Simulation summary

compound	system	method	remark	result
Si–O bond cleavage in Si(OSiH3)3-OSiH3 (a cluster model of SiO2) by HF together with H3O⁺ in aqueous solution	3 further explicit waters, etchant at 1 mol/L, its parts already together, associative path	ωB97M-V/C-PCM//B3LYP-D4	this method missed its lab check; the change with temperature is unreliable	log10 of the Eyring rate constant per bond (s⁻¹) at 80 °C and 1 M preassociated etchant -2.9
the reaction Al(dmap)I* → AlI* + dmap* on Al/Ni-terminated NiAl(110)	dmap: 1-dimethylamino-2-propoxide	harmonic transition-state theory on r²SCAN+rVV10//rev-vdW-DF2	the same calculation in rev-vdW-DF2 missed its lab check on barriers	base-10 logarithm of the forward reaction rate constant in s⁻¹ at 200 °C -5.0; base-10 logarithm of the forward reaction rate constant in s⁻¹ at 300 °C -1.8; base-10 logarithm of the forward reaction rate constant in s⁻¹ at 400 °C 0.5; log10(k_rev/s⁻¹) at 300 °C, per site at unit coverages 6.7